| Compound | Space group | Case | Method | Remark | Result |
|---|---|---|---|---|---|
| Si (silicon) | Fd-3m | Na interstitial at the 90° Shockley partial dislocation, Burgers vector 1/6⟨112⟩, line along ⟨110⟩, glide plane (111), core structure: glide set, with the single-period reconstruction, one defect per 15.4 Å of line | HSE06 on r2SCAN geometries | not checked against measurements | equilibrium charge state q at the dislocation core for E_F = E_VBM + E_g/2 1 e; stable q (bulk site, E_F − E_V = E_g/2) 1 e |
| InP (indium phosphide) | F-43m | In-core 90° Shockley partial with In on the P site,, Burgers vector 1/6⟨112⟩, line along ⟨110⟩, glide plane (111), core structure: glide set, with the double-period reconstruction, one defect per 16.7 Å of line | HSE06 on r2SCAN geometries | not checked against measurements | most stable charge state at the dislocation core with the Fermi level 64% of the way up the gap 0.00 e; equilibrium charge state q in the bulk for E_F = E_VBM + 64% of E_g 0.00 e; bulk defect level (+2/+1) above E_v 0.18 eV; bulk defect level (+1/0) above E_v 0.73 eV; bulk defect level (0/-1) above E_v 0.97 eV; bulk defect level (-1/-2) above E_v 1.29 eV |
| SiC (silicon carbide) | F-43m | Cu_Si at the Si core of the Lomer edge dislocation, Burgers vector 1/2⟨110⟩, line along ⟨110⟩, glide plane (001), core structure: 5/7 ring, one defect per 12.3 Å of line | HSE06 on r2SCAN geometries | not checked against measurements; the crystal between the cell's cores is strongly sheared | equilibrium charge state q at the dislocation core for E_F = E_VBM + E_g/2 -1 e; stable q (bulk site, E_F − E_V = E_g/2) 0.00 e; Fermi level above the bulk VBM at which the defect at the core changes between charge states +1 and 0 0.83 eV; Fermi level above the bulk VBM at which the defect at the core changes between charge states 0 and -1 0.98 eV; Fermi level above the bulk VBM at which the defect at the core changes between charge states -1 and -2 1.96 eV; bulk defect level (+1/0) above E_v 0.16 eV |
| GaAs (gallium arsenide) | F-43m | Cu substituting for Ga at the Ga core of an intrinsic (vacancy-type) Frank partial, Burgers vector 1/3⟨111⟩, line along ⟨110⟩, fault plane (111), lowest core structure found, one defect per 16.0 Å of line | HSE06 on r2SCAN geometries | not checked against measurements | equilibrium charge state q at the dislocation core for E_F = E_VBM + E_g/2 0.00 e; stable q (bulk site, E_F − E_V = E_g/2) -2 e; Fermi level above the bulk VBM at which the defect at the core changes between charge states +2 and 0 0.14 eV; Fermi level above the bulk VBM at which the defect at the core changes between charge states 0 and -2 0.84 eV; bulk defect level (0/-1) above E_v 0.12 eV; bulk defect level (-1/-2) above E_v 0.49 eV |